SeS (C2), C2 order with 33% unlike pairs by PET-MAD-S 1.6 (machine-learned potential) (remark: doubtful: it includes the strain energy of another functional's geometry) => formation energy 0.05 eV/atom
ordered W₀.₅Mo₀.₅O₃, ultrathin sheet by LDA (remark: doubtful) => IP 8.34 eV